Simulation summary

When pentakis(dimethylamido)tantalum adsorbed on model native oxide of Cu: Cu2O(100), bridging OH coverage 5.6 per nm² (1.43 nm² periodic slab, gas held at 10 Pa) is calculated with transition-state theory on rev-vdW-DF2//r2SCAN+rVV10 (remark: not checked against measurements), the log10 θ_mol,eq (fractional, non-reactive) at 250 °C is -7.4.
When C2H2 adsorbed on the hydroxylated monoclinic HfO2 (-111) surface (2.3 terminal OH/nm² and 2.3 bridging OH/nm²) (0.76 intact molecules per nm²) is calculated with HSE06-D3//r2SCAN+rVV10 (remark: not checked against measurements; a bond of the surface opens), the adsorption energy (negative if bound) is -0.83 eV.
We ran r2SCAN+rVV10 with PBEsol's Born charges and ε∞ on Ruddlesden-Popper-type Sr3Ti2O7 (film orientation: (001), biaxial strain: +1%, SG: I4/mmm, axes: ideal RP cell, a ≤ b, T: 0 K, single domain, constant strain) (remark: this method missed its lab check; functionals disagree on whether it's polar) and found that its cross-plane relative permittivity ε_r from the D–E chord between ±1 MV/cm is 25.9, its P_ind normal to the film (E = 1 MV/cm) is 2.20 μC cm⁻² and its capacitive energy density at 1 MV/cm (E ⊥ film plane) is 1.10 J/cm³.
We ran DD-RSH-CAM on a Ru interstitial (Ru(i)) in bixbyite In2O3 (Ia-3) (remark: a lower state may be missing; a further charge may be stable; this method missed its lab check) and found that its lowest stable charge state is 0.00 e.
When Ca3Au4 (R-3) (crystal structure from r2SCAN) is calculated with LAK, the Fermi velocity averaged over the Fermi surface is 5.88 ×10⁵ m/s.
We ran HSE06-D3//r2SCAN+rVV10 on GaCl3 adsorbed on silicon (100)-(2×1) terminated with one H per dimer atom (0.85 intact molecules per nm²) (remark: not checked against measurements; counts from the monomer, though the vapour can be largely dimers; at best metastable, as a reacted form is lower in r2SCAN+rVV10) and found that its adsorption energy (negative if bound) is -0.82 eV.
We ran HSE06-D3//r2SCAN+rVV10 on MeOH adsorbed on bare β-Ga2O3(010) (0.73 intact molecules per nm²) (remark: the surface is metastable, as it has a lower form) and found that its adsorption energy (negative if bound) is -1.82 eV.
We ran harmonic transition-state theory on r2SCAN+rVV10//rev-vdW-DF2 on the reaction MoCl5* + H* → MoCl4* + HCl* on Si-terminated tetragonal MoSi2(112) precovered with 7.3 H per nm² (surface cell area 1.24 nm²) (remark: the same calculation in rev-vdW-DF2 missed its lab check on clean surfaces' barriers; the layer rearranges into a higher form than its reference, and a lower one may exist; it may split as it lands; the surface itself rearranges; the barrier may be too low, as DFT didn't follow the whole path; DFT didn't follow the whole path; may be too fast, as any rise to the separated fragments isn't counted) and found that its log10 of the site-normalized forward rate constant in s⁻¹ at unit coverages, 200 °C is -13.3, its log10 of the site-normalized forward rate constant in s⁻¹ at unit coverages, 300 °C is -8.7 and its log10 of the site-normalized forward rate constant in s⁻¹ at unit coverages, 400 °C is -5.5.
When the gas-phase electron–Si2H3 collision process yielding the SiH2Si⁺ fragment ion, a neutral H atom and 2 free electrons (parent molecule: disilenyl radical) is calculated with B2GP-PLYP-D3(BJ)//ωB97X-D3(BJ) (remark: not checked against measurements), the thermodynamic threshold (T = 0 K) is 10.43 eV.
When the reaction MoO2Br2 → MoO2Br* + Br* on amorphous Ta2O5 with 4.7 OH per nm² (1.27 nm² cell) is calculated with HSE06-D3(BJ)//r2SCAN+rVV10 (remark: r2SCAN+rVV10 missed its lab check on barriers; a higher saddle may lie on the way; includes a surface proton's move; one patch of a glass that a learned potential made; other bonds change too; the saddle may be that of another motion; the slab has a lower form), the E_a from the adsorbed state is 0.12 eV.
When gaseous Co(allyl)(CO)2 (name: (allyl)dicarbonylcobalt) is calculated with ωB97M-V without VV10//ωB97X-D3(BJ), the total dipole moment is 1.92 D.
We ran PBEsol ΔSCF on r2SCAN geometries on Al on the Ga site next to Zn on the Ga site (Al(Ga)–Zn(Ga)) in InGaZnO4 (P2/m) (Ga and Zn ordered in rows, charge -1, atom: O with 3 Zn at 1.94 to 1.98 Å and 1 Al at 1.95 Å, 2.0 Å from the defect) (remark: such values missed their lab check) and found that its O 1s binding energy shift with respect to the corresponding site in the pristine bulk is -0.60 eV and its O 1s BE shift referenced to the mean over O sites in the pristine host is -0.51 eV.